{"compound": "V6SiAs", "space_group": "Pm-3", "method": "WC", "remark": "doubtful: it includes the strain energy of another functional's geometry", "enthalpy of formation [eV atom⁻¹]": -0.5}
{"compound": "ReWSSe3", "space_group": "P3m1", "method": "PBE+D3(BJ)", "enthalpy of formation [eV atom⁻¹]": -0.4}
{"compound": "In8Te3Se3S2", "space_group": "P3m1", "method": "PET-OMAD-S+D3(BJ) (machine-learned potential)", "average volume per atom [A^3/atom]": 29}
{"compound": "IrRu3", "space_group": "Pm-3m", "method": "r2SCAN", "enthalpy of formation [eV atom⁻¹]": 0.0}
{"compound": "Mo2WN3", "space_group": "P-3m1", "method": "PBE", "average volume per atom [A^3/atom]": 10}
{"compound": "tsumoite (BiTe)", "system": "+4.5% shear strain between [0001] and [1-100]", "method": "PBE+D3(BJ)", "mean NN distance [Å]": 3.071, "shortest center-to-vertex distance in the Bi coordination polyhedron [Å]": 3.043, "largest Bi–ligand distance in the first coordination shell [Å]": 3.265}
{"compound": "AlP", "space_group": "R-3m", "method": "PBEsol", "electronic DOS in a window of about ±0.2 eV centered on the Fermi energy [states/eV per atom]": 0.432, "average vF [10⁵ m/s]": 14.27}
{"compound": "InAl2BN4", "space_group": "Cm", "system": "at 6 GPa", "method": "mBJ", "computed band gap [eV]": 3.0}